{"formula": "GaAs", "sg": "F-43m", "case": "intrinsic stacking fault on (111), under 3% compressive strain along the plane's normal, counting the work against that constant stress", "xc": "r²SCAN", "remark": "not checked against measurements", "fault energy [mJ/m²]": 73.5}
{"formula": "SiC", "sg": "F-43m", "case": "antiphase boundary on (112), after sliding sideways from the ideal structure, mean of two inequivalent boundaries", "xc": "LDA on r2SCAN geometries", "remark": "not checked against measurements; the two boundaries charge each other, so it depends on their spacing", "fault energy [mJ/m²]": 2544}